Simulation summary

When WMoTi4Se2Te10 [Cm, no. 8] is calculated with optB88-vdW (remark: doubtful: it includes the strain energy of another functional's geometry), the energy of mixing from Ti2MoSeTe5 and Ti2WSeTe5 in the Cm structure is -0.289 meV/atom.